Formula	Case	Theory	Remark	Result
gaseous BCl3(NH3)	name: amminetrichloroboron	ωB97M-V//ωB97X-D3(BJ)	the ion is at best metastable	B 2p weight in the excess-electron MO of the fragmented anion 42 %; Cl 3p weight in the excess-electron MO of the fragmented anion 26 %; B 2s weight in the excess-electron MO of the fragmented anion 18 %; portion of the attached electron's MO in the fragmented anion not spanned by the occupied free-atom shells 12 %; square root of the mean-square radius of the fragmented anion's excess-electron orbital 1.9 angstrom
gaseous BBr3(PMe3)	name: tribromo(trimethylphosphine)boron	ωB97M-V//ωB97X-D3(BJ)	-	B 2p weight in the excess-electron MO of the fragmented anion 50 %; Br 4p weight in the excess-electron MO of the fragmented anion 22 %; B 2s weight in the excess-electron MO of the fragmented anion 6 %; C 2p weight in the excess-electron MO of the fragmented anion 5 %; portion of the attached electron's MO in the fragmented anion not spanned by the occupied free-atom shells 13 %; square root of the mean-square radius of the fragmented anion's excess-electron orbital 1.9 angstrom